Calculated properties

DLPNO-CCSD(T)/CBS//B3LYP-D4 plus ωB97M-V/SMD solvation run on HO2⁻ cleavage of the Si–N bond in Si(NH2)F2–NHSiH3 (Si3N4 cluster model) in aqueous solution, without O–O bond scission, 3 further explicit waters, etchant at 1 mol/L, associative path (remark: this method missed its lab check) finished: Gibbs energy of the third intermediate relative to the separated reactants (adduct, 25 °C) = -41.0 kJ/mol, Gibbs energy of the fourth transition state relative to the separated reactants (H transfer, 25 °C) = -18.6 kJ/mol, Gibbs energy of the fourth intermediate relative to the separated reactants (adduct, 25 °C) = -29.4 kJ/mol, Gibbs energy of the fifth transition state relative to the separated reactants (Si-N breaks, 25 °C) = -3.3 kJ/mol, Gibbs energy of the product complex relative to the separated reactants (25 °C) = -46.3 kJ/mol
LC-ωPBE-D3(BJ)/SMD//B3LYP-D4 run on Si–N bond cleavage in the silicon nitride cluster model Si(NHSiH3)F2-NHSiH3 by F⁻ with NH4⁺ in aqueous solution, 3 further explicit waters, etchant at 1 mol/L, its parts already together, associative path (remark: this method missed its lab check) finished: Gibbs energy of the third intermediate relative to the separated reactants (adduct, 25 °C) = 26.3 kJ/mol, Gibbs energy of the fourth transition state relative to the separated reactants (Si-N breaks, 25 °C) = 42.8 kJ/mol, Gibbs energy of the product complex relative to the separated reactants (25 °C) = -28.8 kJ/mol
r²SCAN-D4/SMD//B3LYP-D4 run on H3PO4-promoted aqueous-phase hydrolysis of the Si-O linkage in the Si(OH)F2-OSi(OH)3 cluster representing SiO2, 3 further explicit waters, etchant at 1 mol/L, associative path (remark: this method missed its lab check) finished: Gibbs energy of the third intermediate relative to the separated reactants (adduct, 25 °C) = 29.4 kJ/mol
LC-ωPBE-D3(BJ)/SMD//B3LYP-D4 run on SiON wet-etch step in which H2F3⁻ cleaves the Si-N bond of the model cluster Si(OSiH3)(NH2)2-NHSiH3 in water, 3 further explicit waters, etchant at 1 mol/L, associative path (remark: this method missed its lab check) finished: Gibbs energy of the third intermediate relative to the separated reactants (adduct, 25 °C) = -78.5 kJ/mol, Gibbs energy of the fourth intermediate relative to the separated reactants (adduct, 25 °C) = -36.9 kJ/mol, Gibbs energy of the fifth transition state relative to the separated reactants (H transfer, 25 °C) = -34.8 kJ/mol, Gibbs energy of the fifth intermediate relative to the separated reactants (adduct, 25 °C) = -35.3 kJ/mol, Gibbs energy of the sixth transition state relative to the separated reactants (Si-N breaks, 25 °C) = -16.9 kJ/mol, Gibbs energy of the product complex relative to the separated reactants (25 °C) = -95.3 kJ/mol
LC-ωPBE-D3(BJ)/SMD//B3LYP-D4 run on cleavage of the Si–O bond by aqueous H2F3⁻ in the Si(OH)F2-OSi(OH)3 cluster model of SiO2, 3 further explicit waters, etchant at 1 mol/L, associative path (remark: this method missed its lab check) finished: Gibbs energy of the third intermediate relative to the separated reactants (adduct, 25 °C) = -22.7 kJ/mol, Gibbs energy of the fourth transition state relative to the separated reactants (H transfer, 25 °C) = -15.0 kJ/mol, Gibbs energy of the fourth intermediate relative to the separated reactants (adduct, 25 °C) = -15.3 kJ/mol, Gibbs energy of the fifth transition state relative to the separated reactants (Si-O breaks and H transfer, 25 °C) = -1.1 kJ/mol, Gibbs energy of the product complex relative to the separated reactants (25 °C) = -12.7 kJ/mol
ωB97M-V/SMD//B3LYP-D4 run on aqueous cleavage of the Si-N bond of the silicon oxynitride cluster model Si(OSiH3)2(NH2)-NHSiH3 by HF2⁻ with NH4⁺, 3 further explicit waters, etchant at 1 mol/L, its parts already together, associative path (remark: this method missed its lab check) finished: Gibbs energy of the third intermediate relative to the separated reactants (adduct, 25 °C) = -34.2 kJ/mol, Gibbs energy of the fourth transition state relative to the separated reactants (Si-N breaks, 25 °C) = -10.9 kJ/mol, Gibbs energy of the product complex relative to the separated reactants (25 °C) = -46.6 kJ/mol
ωB97M-V/C-PCM//B3LYP-D4 run on Si nitride Si-N scission by H3PO4 (Si(NH2)2(OH)-NHSiH3 cluster, aqueous phase), 3 further explicit waters, etchant at 1 mol/L, associative path (remark: this method missed its lab check) finished: Gibbs energy of the third intermediate relative to the separated reactants (adduct, 25 °C) = -29.1 kJ/mol, Gibbs energy of the fourth transition state relative to the separated reactants (3 H transfers, 25 °C) = 20.0 kJ/mol, Gibbs energy of the fourth intermediate relative to the separated reactants (adduct, 25 °C) = -37.2 kJ/mol, Gibbs energy of the fifth transition state relative to the separated reactants (Si-N breaks, 25 °C) = -9.2 kJ/mol
ωB97M-V/C-PCM//B3LYP-D4 run on cleavage of the Si–N bond by aqueous H2F3⁻ in the Si(CH3)(NH2)2-NHSiH3 cluster model of SiCN, 3 further explicit waters, etchant at 1 mol/L, associative path (remark: this method missed its lab check) finished: Gibbs energy of the third intermediate relative to the separated reactants (adduct, 25 °C) = -31.8 kJ/mol, Gibbs energy of the fourth intermediate relative to the separated reactants (adduct, 25 °C) = -0.2 kJ/mol, Gibbs energy of the fifth transition state relative to the separated reactants (H transfer, 25 °C) = -3.1 kJ/mol, Gibbs energy of the fifth intermediate relative to the separated reactants (adduct, 25 °C) = -9.2 kJ/mol, Gibbs energy of the sixth transition state relative to the separated reactants (Si-N breaks, 25 °C) = -4.0 kJ/mol, Gibbs energy of the product complex relative to the separated reactants (25 °C) = -53.7 kJ/mol
DLPNO-CCSD(T)/CBS//B3LYP-D4 plus ωB97M-V/SMD solvation run on reaction of aqueous OH⁻ with SiH2(NH2)-H (H-rich nitride or polysilazane cluster) that breaks the Si-H bond, 3 further explicit waters, etchant at 1 mol/L, associative path (remark: this method missed its lab check) finished: Gibbs energy of the third intermediate relative to the separated reactants (adduct, 25 °C) = 14.0 kJ/mol, Gibbs energy of the fourth transition state relative to the separated reactants (Si-H breaks, 25 °C) = 49.8 kJ/mol, Gibbs energy of the fourth intermediate relative to the separated reactants (with the bond broken and a new group on the center, 25 °C) = 17.0 kJ/mol, Gibbs energy of the fifth transition state relative to the separated reactants (Si-N breaks and 2 H transfers, 25 °C) = 26.2 kJ/mol, Gibbs energy of the product complex relative to the separated reactants (25 °C) = -80.7 kJ/mol